compound & symmetry & system & theory & remark & result \\
\hline
gas-phase dissociation MoCl4(PMe3) → MoCl4 + PMe3 & - & - & ωB97M-V//ωB97X-D3(BJ) & not checked against measurements & BDE at 0 K 1.43 eV \\
amorphous In-Ga-Zn oxide (In:Ga:Zn = 3:1:1) & - & O atom (of a hydroxyl; neighbours In at 2.14 Å (which has 6 O), In at 2.34 Å (6 O), In at 2.43 Å (5 O); H at 0.969 Å; 0.97 Å from the defect) at interstitial H (charge +1; as a hydroxyl; nearest metals In at 2.5 Å, In at 2.8 Å, In at 2.9 Å, In at 3.1 Å and In at 3.1 Å) & LAK on r²SCAN geometries & such values missed their lab check; a learned potential made the glass & ¹⁷O NMR quadrupolar coupling parameter C_Q -6.12 MHz; electric field gradient asymmetry parameter 0.69 \\
a-In-Ga-Zn-O (In:Ga:Zn = 1:3:6) containing an O_i defect & - & where the defect of charge 0 is a peroxide species, each O coordinated to Ga and Zn, the first at 1.88 and 2.04 Å, the second at 1.99 and 2.00 Å, respectively & r²SCAN & a learned potential made the glass; not checked against measurements, and a related check on crystals missed; one site in one model & (0/2−) defect level above the top of the valence band 0.54 eV \\
amorphous HfO₂ film surface with an areal OH density of 6.7/nm² & - & reaction HfCl4 → HfCl3* + Cl* at a full inhibitor layer of aniline (bound by aniline + OH* → C6H6N* + H2O; 4.2 per nm²), 1.19 nm² supercell, gas pressure 10 Pa & transition-state theory on ωB97M-V//r²SCAN+rVV10 & not checked against measurements; an unconfirmed saddle; one patch of a glass that a learned potential made; other bonds change too; the product can fall back, so it assumes a further step that takes 1 s; with estimated vibrations & log10 of the net rate per site in s⁻¹ at 150 °C, ignoring competing reactions -20.5; log10 of the net rate per site in s⁻¹ at 250 °C, ignoring competing reactions -19.2; log10 of the net rate per site in s⁻¹ at 350 °C, ignoring competing reactions -18.3 \\
1T-PtSe₂ (monolayer, free-standing), defect: Li adatom & - & - & r²SCAN+rVV10 & - & favoured charge state q for EF in the middle of the gap 1 e \\
ZrB₂ (zirconium boride) & P6/mmm & vacancy-mediated migration of nickel, Zr-site substitutional–vacancy pair, vacancy also on the Zr site & PBEsol on r²SCAN geometries & not checked against measurements; may not be converged with the cell's size & vacancy–solute binding energy, positive for attraction -0.10 eV \\
the aqueous cleavage of the Y-O bond of Y(OH)2(H2O)-OSi(OH)3 (a cluster model of a silicate of Y) by HF with H3O⁺ & - & 3 further explicit waters, etchant at 1 mol/L, its parts already together, an alternative to the lowest path found, a path on which the metal first binds the new group & LC-ωPBE-D3(BJ)/SMD//B3LYP-D4 & this method missed its lab check; the metal has fewer neighbors than in many solids, so may react far more easily than its film; the metal may hold too few waters; ωB97M-V's barriers on metals are below measured ones; forms with a further bridge, which can be much lower, were left out & effective activation Gibbs energy at 25 °C (maximum rise above the lowest preceding minimum, reactants included) 46.9 kJ/mol \\
gaseous ZrEt⁻ & - & triplet, anion of: ethylzirconium & B2GP-PLYP-D3(BJ)//ωB97X-D3(BJ) & the singlet is spin-contaminated, so the true gap is probably about twice this; spin-contaminated & singlet–triplet electronic energy gap (ES − ET) 0.25 eV \\
individual Ir ad-atom on Ir(111) whose topmost layer has one in four atoms replaced by W & - & - & transition-state theory on PBEsol with r²SCAN+rVV10's prefactor & not checked against measurements; the added element's arrangement is assumed & hopping rate per path in the easiest direction at 25 °C 8.4e-06 s⁻¹; hopping rate per path in the easiest direction at 100 °C 0.028 s⁻¹; hopping rate per path in the easiest direction at 250 °C 290 s⁻¹; hopping rate per path in the easiest direction at 400 °C 49000 s⁻¹ \\
heavily doped SiGe (F-43m) with 3.7% substitution of Ge by Sn ([Sn] = 8.7×10²⁰ cm⁻³) & - & ordered alloy supercell, periodic charge-neutral doping, pristine r2SCAN lattice constants, SOC not included & TASK on r²SCAN geometries & not checked against measurements & free carriers per dopant in the host bands 0.00 \\
α-cristobalite SiO₂(101) with 4.9 Q³ silanols/nm² & - & O atom (in CHCl3MoO2; bonded to C and Mo; accepting an H bond from O; one of 2 alike) of the adsorbed product of the step O-MoCl4* + HCOOH → O-MoCl3(O2CH)* + HCl (earlier: MoCl5 binds at O-H and loses Cl as HCl), areal coverage of 0.61 per square nanometer & HSE06 ΔSCF on r²SCAN+rVV10 geometries & not checked against measurements; the product may have lower forms & EB(O 1s) − EB(O 1s, O bonded to C in HCOOH gas) -0.01 eV \\
In-Ga-O in the amorphous phase (In:Ga at. ratio 3:1) & - & In atom (bonded to 6 O at 2.07 to 2.54 Å), pristine structure from quench run 1 & LAK on r²SCAN geometries & such values missed their lab check, which had only other elements; a learned potential made the glass; the sign means little, as η is near 1 & ¹¹⁵In quadrupole coupling C_Q (eQV_zz/h) -203 MHz \\